Simulation summary

| formula | method | dTS(C-H), breaking bond [angstrom] | imaginary frequency of the transition state (magnitude, rigid slab) [cm⁻¹] | transition-state net Bader charge of the adsorbate [e] | change in forward activation energy on including zero-point energy [eV] |
|---|---|---|---|---|---|
| the reaction CH2CH(CH2)O* → CH2CH(CH)O* + H* on Rh(100) | rev-vdW-DF2 | 1.59 | 806 | -0.66 | -0.14 |